rev-vdW-DF2//r²SCAN+rVV10 gives a neutral Al atom on C's site in H-terminated diamond(110) (cell cross-section 1.07 nm² parallel to the surface) (remark: r2SCAN+rVV10 missed its lab check; includes a rearrangement of the surface) a segregation energy from the fifth to the second atomic layer (negative if favourable) of -1.43 eV.